DFT results

With DFT-r2SCAN, we obtain for CdSr3CaO5 in Cm, monoclinic an average nearest-neighbor distance around Sr (CN = 6) of 2.536 Å and an average nearest-neighbor distance around Ca (CN = 6) of 2.448 Å.
With DFT-r2SCAN, we obtain for ordered Ba0.5Sr0.5BiCuS3 in Amm2, orthorhombic an average nearest-neighbor distance around Sr (CN = 6) of 3.089 Å.